Computed values

We ran r²SCAN on cubic RuMgSb (No. 216) and found that its density is 6.90 g cm⁻³, its E_compound − E_competing phases is 201 meV/atom, its atomization energy per atom is 3.68 eV atom⁻¹ and its DOS at the Fermi level is 0.61 per eV per atom. When Hf2TiO6 (P21/c) is calculated with r²SCAN, the formation enthalpy is -3.61 eV atom⁻¹. We ran r²SCAN on Cu15Sb4BTe20 (I-4) and found that its volume is 26.9 Å³/atom. We ran r²SCAN on hexagonal Y7NaC4 (No. 187) and found that its volume is 23.5 Å³/atom. We ran r²SCAN on tetragonal Nb2BaO6 (No. 75) and found that its density is 5.47 g cm⁻³, its E_compound − E_competing phases is 21 meV/atom and its atomization energy per atom is 6.65 eV atom⁻¹. Experimentally, Nb2BaO6 (orthorhombic) has a density of 5.44 g/cm³ (298 K). When Ca3Al2As2P2 (C2/c) is calculated with derived from a search for surface states (r2SCAN), the surface-to-bulk band gap ratio (semilocal DFT) is 100 %. We ran r²SCAN on triclinic AgNa23Si12O36 (No. 1) and found that its self-trapped hole (STH) binding energy is 1.27 eV and its self-trapped hole (STH) level above Ev is 2.60 eV. When NiAs-type BaO (P63/mmc) is calculated with r2SCAN+rVV10, the compression modulus is 78 GPa. In the lab, BaO (Fm-3m) shows a bulk modulus of 68.5 GPa. We ran r²SCAN on monoclinic AgCuPt2Rb2 (No. 12) and found that its formation enthalpy is 0.40 eV atom⁻¹. When tetragonal Cd13Tl2Te16(112) surface (No. 115) is calculated with r2SCAN+rVV10, the specific surface energy is 0.40 J/m^2. When hexagonal Ga3Nb2Zr3 (No. 193) is calculated with r²SCAN, the net magnetization is 0.00 μB/atom. When the (001) surface of Ru2Si (Pnma) is calculated with r²SCAN, the work function φ is 4.62 eV. When trigonal Cu4Y5Sb3(01-14) surface (No. 164) is calculated with r²SCAN, the specific surface energy is 0.84 J/m^2. We ran r²SCAN on monoclinic ordered PdSb0.5AsP0.5 (No. 13) and found that its formation enthalpy is -0.30 eV atom⁻¹. When monoclinic CuN2O6 (No. 14) is calculated with r2SCAN+U+rVV10, the layer exfoliation energy is 12.3 meV/Å² and the exfoliation energy E_exf (dispersion term omitted) is 2.5 meV/Å². When orthorhombic GeSClF (No. 33) is calculated with HSE, the net magnetization is 0.00 μB/atom. When tetragonal InMn2AgTe4(110) surface (No. 121) is calculated with r2SCAN+rVV10, the CBM depth below vacuum (semi-local functional) is 4.23 eV and the ionisation energy I at the semilocal level is 5.71 eV. We ran r²SCAN on helium at an interstitial site (He_i) in hexagonal Ru2SrBa3O9 (No. 194) and found that its change in total magnetic moment of the cell on adding one He atom is 0.00 μB. When monoclinic Zn11NiY(021) surface (No. 12) (no spin) is calculated with r²SCAN, the specific surface energy is 1.22 J/m^2. We ran r²SCAN on monoclinic PdBa2Si (No. 11) and found that its density is 5.35 g cm⁻³, its E_compound − E_competing phases is 29 meV/atom, its atomization energy per atom is 3.81 eV atom⁻¹ and its DOS at the Fermi level is 0.30 per eV per atom. When monoclinic Sn7Mn2Cd7Ag16Te24S6I2 (No. 8) is calculated with r²SCAN, the modulus of elasticity in shear is 12 GPa and the E is 34 GPa. We ran r²SCAN on tetragonal Pd2Sc(112) surface (No. 139) and found that its work function φ is 3.81 eV. When tetragonal Al8Mn5 (No. 87) (no spin) is calculated with r²SCAN, the density is 4.86 g cm⁻³, the atomization energy per atom is 3.46 eV atom⁻¹ and the DOS at the Fermi level is 0.168 per eV per atom. We ran r²SCAN on Ti3VPt4Si4 (P-43m) and found that its largest atom-resolved magnetic moment is 1.34 μB, its magnetisation μ0M is 0.06 T, its spin polarization ratio at the Fermi energy (absolute value) is 100 % and its energy of the lowest non-ferromagnetic order relative to the ferromagnetic state is 51 meV per magnetic atom. When rhombohedral Zr2BN (No. 166) is calculated with r²SCAN, the formation enthalpy is -1.37 eV atom⁻¹. We ran r2SCAN+rVV10 on orthorhombic HfMg2Te4 (No. 65) and found that its compression modulus is 39 GPa. We ran r2SCAN+U on RbZn2VMoO8 (P21/c) and found that its density is 3.44 g cm⁻³ and its E_compound − E_competing phases is 18 meV/atom. When orthorhombic ThLa2SiTe3 (No. 19) is calculated with HSE, the calculated direct band gap is 0.44 eV. When hexagonal BeTiSi (No. 194) is calculated with r²SCAN, the formation enthalpy is -0.55 eV atom⁻¹. When a neutral Ni vacancy in W2NiPt3 (C2/m) is calculated with r²SCAN, the change in net spin moment caused by a single vacancy is -2.5 μB. We ran r2SCAN+rVV10 on cubic SnK4Se4 (No. 218) and found that its formation enthalpy is -1.21 eV atom⁻¹. When monoclinic AlZn2Ru16Li (No. 12) is calculated with r²SCAN, the density is 10.90 g cm⁻³, the E_compound − E_competing phases is 76 meV/atom, the atomization energy per atom is 5.48 eV atom⁻¹ and the DOS at the Fermi level is 0.64 per eV per atom.